Task: estimate the Boltzmann equation in PET-MAD, on a structure that the potential relaxed and DFT didn't, with Be's mass set to 118.7 result for BeSnP2 (I-42d) (temperature: 300, grain: 20, mass of: Be, mass: 118.7).
Answer: mean lattice thermal conductivity in grains of 20 nm at 300 K by the Boltzmann equation in a learned potential, with one element's mass changed 5.66 W/(m K)